amorphous In-Ga-Zn oxide (In:Ga:Zn = 2:1:3), In atom (bonded to 6 O; 3.04 Å from the defect) at an O vacancy holding two H (charge 0; as two H on metals; the missing O was bonded to 1 In and 2 Zn; nearest metals Zn at 2.2 Å, In at 2.2 Å, Zn at 2.4 Å, In at 2.9 Å and Zn at 3.2 Å)
functional: r2SCAN
remark: such values missed their lab check, which had only other elements; a learned potential made the glass
C_Q(¹¹⁵In): -247 MHz
electric field gradient asymmetry parameter: 0.24

NO adsorbed on fluorinated monoclinic HfO2(-111), with 18.3 F per nm², coverage 0.76 per nm², intact
functional: r²SCAN+rVV10
remark: the surface is metastable, as it has a lower form
shortest bond from adsorbate N to surface Hf: 2.67 angstrom
largest N-O bond length change, adsorbed minus free molecule: -0.011 angstrom

the gas-phase ion-pair formation e⁻ + GeF(dmamp) → Ge(dmamp)⁺ + F⁻ + e⁻, dmamp: 1-dimethylamino-2-methyl-2-propoxo
functional: r²SCAN-D4//ωB97X-D3(BJ)
remark: not checked against measurements
thermochemical threshold E_th(0 K): 7.65 eV

gas-phase reaction SbCl3(NHMe2) → SbCl3 + HNMe2
functional: a collision-limit estimate on r²SCAN-D4//PBE0-D3(BJ)
remark: not checked against measurements
log10 of an upper bound on the high-pressure rate constant in s⁻¹ at 200 °C: 11.6
log10 of an upper bound on the high-pressure rate constant in s⁻¹ at 300 °C: 12.8

SnFBr₂ + F⁺ + 2e⁻ channel in the electron ionization of gas-phase SnF₂Br₂
functional: ωB97M-V//ωB97X-D3(BJ)
remark: not checked against measurements
thermochemical threshold E_th(0 K): 21.98 eV

gas-phase dissociation NiCp(OH)⁻ → NiCp⁻ + OH
functional: ωB97M-V//ωB97X-D3(BJ)
remark: not checked against measurements; the double hybrid and the other functionals disagree; a ground state's spin is unsure
0 K dissociation energy: 4.39 eV

Hf₀.₅Zr₀.₅O₂ (polar orthorhombic Pca2₁) doped with Ca on 3.12% of the cation sublattice and charge-balanced by vacancies on 1.56% of O sites, (111) film, equibiaxial strain +1%, one SQS realization, cell contents Zr₁₆Hf₁₅CaO₆₃
functional: r2SCAN
remark: not checked against measurements
mean static k value at fixed strain: 24.9
out-of-plane static relative permittivity of the film, strain-clamped: 24.4
mean high-frequency relative permittivity: 4.81
static dielectric constant along the long a axis at fixed strain: 21.2
ε_22(0), electronic plus ionic, at fixed strain: 26.6
ε_c at fixed strain (static, polar axis): 26.9

amorphous SiO2 with 4.1 OH per nm², reaction O-[C5H13O2Si]* + HfCp(NMe2)3 → O-Hf(C5H5)(NMe2)2* + [C5H13O2Si]NMe2 (HfCp(NMe2)3 = (cyclopentadienyl)tris(dimethylamido)hafnium) at a full inhibitor layer of trimethoxy(propyl)silane (bound by Si(nPr)(OMe)3 + H* → SiC5H13O2* + CH4O; 2.8 per nm²), less one molecule per cell,, 1.45 nm² cell
functional: rev-vdW-DF2//r²SCAN+rVV10
remark: not checked against measurements; one patch of a glass that a learned potential made; the slab has a lower form
energy change of reaction from isolated reactants to adsorbed products: 1.05 eV

amorphous InGaZnO_x (In/Ga/Zn molar ratio 2/1/2), In atom (bonded to 5 O at 2.05 to 2.33 Å), sample 3, generated by quenching, no defect introduced
functional: r2SCAN
remark: such values missed their lab check, which had only other elements; a learned potential made the glass
C_Q(¹¹⁵In): -290 MHz
electric field gradient asymmetry parameter: 0.34

Ir (Fm-3m), free-standing 0.68 nm thick (110) film, 5 atomic layers, with 9.5 O atoms/nm² adsorbed in an ordered layer on the top face, 300 K, current along [001]
functional: r2SCAN
remark: not checked against measurements
width-normalised ballistic conductance for a chemical potential shift of -0.2 eV: 9.03 G₀/nm
width-normalised ballistic conductance for a chemical potential shift of -0.1 eV: 7.16 G₀/nm
width-normalised ballistic conductance for a chemical potential shift of +0.1 eV: 7.76 G₀/nm
width-normalised ballistic conductance for a chemical potential shift of +0.2 eV: 11.0 G₀/nm

isolated slab with 8 metal-atom layers built from bulk ferroelectric Pca21 ZrO₂ in the (101) orientation, polar c axis, coverage of 3 HF per 37 Å² on each face
functional: r²SCAN+rVV10
remark: not checked against measurements; it may have no barrier to the lower form; only metastable
out-of-plane distance between metal-ion layers 1 and 2, numbered from the positively poled face: 1.553 angstrom
out-of-plane distance between metal-ion layers 2 and 3, numbered from the positively poled face: 1.940 angstrom
out-of-plane distance between metal-ion layers 3 and 4, numbered from the positively poled face: 1.847 angstrom
out-of-plane distance between metal-ion layers 4 and 5, numbered from the positively poled face: 1.847 angstrom
out-of-plane distance between metal-ion layers 5 and 6, numbered from the positively poled face: 1.819 angstrom
out-of-plane distance between metal-ion layers 6 and 7, numbered from the positively poled face: 1.894 angstrom

adsorbate-free Mo(110), C atom (bonded to H and 2 C, and to 3 Mo of the surface; one of 2 alike) of intact adsorbed (benzene)(1,3-cyclohexadiene)ruthenium, surface concentration Γ = 0.89 nm⁻²
functional: PBEsol ΔSCF on r²SCAN+rVV10 geometries
remark: not checked against measurements; partly dissociated, with a bond stretched by over 18%
core-level C 1s binding-energy shift (relative to C bonded to H, 2 C and Ru in gaseous Ru(C6H6)(chd), 1.41, 1.42 and 2.24 Å from its heavy neighbours, after adding the adsorbate-free surface's work function): -1.03 eV

fluorite-type nickel disilicide
functional: r²SCAN + Boltzmann transport
remark: this method missed its lab check
resistivity due to electron-phonon scattering at 295 K: 11.4 uOhm cm
resistivity due to electron-phonon scattering at 373 K: 15.0 uOhm cm
resistivity due to electron-phonon scattering at 673 K: 27.9 uOhm cm

Si–O bond cleavage in SiF₃-OSi(OH)₃ (a cluster model of SiO₂) by HF together with H₃O⁺ in aqueous solution, 1 M pre-complexed etchant, +3 explicit H2O, associative route
functional: ωB97M-V/SMD//B3LYP-D4
remark: this method missed its lab check
largest free energy barrier at 25 °C measured from the reactants or any preceding minimum: 38.9 kJ mol⁻¹
log10 of the per-bond transition state theory rate in s⁻¹ at 25 °C with 1 M preformed etchant complex: 6.0

Si₀.₅Ge₀.₅(100)-2×1 with one F saturating the dangling bond of each dimer atom, etch step (*Ge)2(*GeF)SiF + H(g) → (*Ge)(*GeF)SiHF + *Ge• (H• breaking the Si-Ge back bond, from the Si side), at a site with one Si that starts bonded to F at 1.59, Ge at 2.38, Ge at 2.38 and Ge at 2.46 Å, whose 2.38 Å bond breaks, 1.22 nm² cell
functional: r²SCAN+rVV10
remark: its k-points omit Γ, so the gap may be too wide; one random arrangement of the alloy
calculated band gap of the thin slab before the reaction step, including surface states: 1.41 eV
calculated thin-slab band gap including surface states with the products adsorbed: 0.49 eV

pseudomorphic Rh overlayer on Ta(110)
functional: r²SCAN+rVV10
remark: this method missed its lab check on wetting
formation energy per atom of monolayer 1 relative to the unstrained bulk metal (negative = wetting): -0.83 eV
per-atom energy of added monolayer 2 with the unstrained bulk metal as zero: 0.72 eV
per-atom energy of added monolayer 3 with the unstrained bulk metal as zero: 0.24 eV
change in surface energy on adding the first monolayer, relative to the bulk metal: -1.74 J/m2
E_b(1 ML) = (E_slab + N E_atom − E_ML/slab)/N: 6.62 eV
E_buried − E_overlayer per film atom, for the first monolayer under the top substrate layer: 0.37 eV

one Co atom on a free-standing trigonal-prismatic (1H) WS₂ monolayer with two adjacent S top-bottom pairs missing
functional: r²SCAN+rVV10
remark: not checked against measurements; assumes that the spin changes freely
energy barrier for passing through the monolayer from the landing site: 1.94 eV

amorphous InGaZnO_x (In/Ga/Zn molar ratio 4/2/3), O atom (bonded to 3 In and 1 Zn at 1.94 to 2.28 Å), sample 3, generated by quenching, no defect introduced
functional: HSE06 on r²SCAN geometries
remark: such values missed their lab check; a learned potential made the glass
¹⁷O quadrupole coupling constant (C_Q): -1.39 MHz

bond scission in a free Mo(CO)₄(PF₃) molecule to form Mo(CO)₃(PF₃) and CO
functional: B2GP-PLYP-D3(BJ)//ωB97X-D3(BJ)
remark: not checked against measurements
bond dissociation energy at 0 K: 1.73 eV

tellurantimony (antimony telluride), Y_{Sb} defect, chemical potentials referenced to the elemental phases
functional: r²SCAN+rVV10 with HSE06 band edges
remark: an unsure finite-size correction; not checked against measurements
formation energy ΔE_f with the Fermi level at the center of the bandgap: -3.62 eV
ground-state defect charge for E_F − E_V = E_g/2: 0.00 e

isolated neutral Ru–Sb atom pair, lowest-lying electronic state obtained
functional: scalar-relativistic r²SCAN
highest occupied one-electron energy level at an internuclear separation of 1.4 Å: -3.99 eV
highest occupied one-electron energy level at an internuclear separation of 1.5 Å: -4.21 eV
highest occupied one-electron energy level at an internuclear separation of 1.6 Å: -4.07 eV
highest occupied one-electron energy level at an internuclear separation of 1.8 Å: -4.39 eV
highest occupied one-electron energy level at an internuclear separation of 2 Å: -4.34 eV
highest occupied one-electron energy level at an internuclear separation of 2.2 Å: -4.34 eV

H₂O₂ + In(OH)₂(NH₂)(H₂O) → In(OH)₂(ONH₂)(H₂O) + H₂O (in water), undissociated solutes at 1 mol L⁻¹ in pure water, no explicit solvent molecules
functional: LC-ωPBE-D3(BJ)/SMD//B3LYP-D4
remark: checked against only a few measurements
Gibbs free energy of reaction at 25 °C: -73.2 kJ mol⁻¹

OH_ad on the Si termination of tetragonal MoSi₂(112) already bearing O adatoms at an areal density of 7.3 nm⁻², slab cell with a surface area of 1.24 nm²
functional: RPBE//rev-vdW-DF2
remark: the same calculation in rev-vdW-DF2 missed its lab check on clean surfaces; the surface itself rearranges; the layer rearranges into a lower form than its reference; the layer has a lower arrangement that the search missed; may include a further rebuilding of the surface
formation energy w.r.t. H₂O(g) + H₂(g): -1.23 eV
change in adsorbate binding energy from the clean surface (positive = weakened, negative = strengthened): -0.14 eV

gas-phase dissociative ionization e⁻ + ZnH(iPr) → Zn(iPr) + H⁺ + 2 e⁻
functional: CCSD(T)//ωB97X-D3(BJ)
remark: not checked against measurements
thermochemical threshold E_th(0 K): 16.87 eV